DFT results

Formula; Case; Functional; Remark; Result
the gas-phase dissociative electron attachment e⁻ + HfCl3(OiPr) → HfCl3 + OiPr⁻; -; r2SCAN-D4//ωB97X-D3(BJ); not checked against measurements; thermochemical threshold at 0 K 3.63 eV
B-substituted wurtzite AlN (6.25% cation-site substitution); stress-free, one quasi-random Al45B3N48 cell, single domain; r2SCAN+rVV10; not checked against measurements; "elastic modulus C11 420 GPa; elastic modulus C12 143 GPa; elastic modulus C13 111 GPa; elastic modulus C33 396 GPa; elastic modulus C44 126 GPa"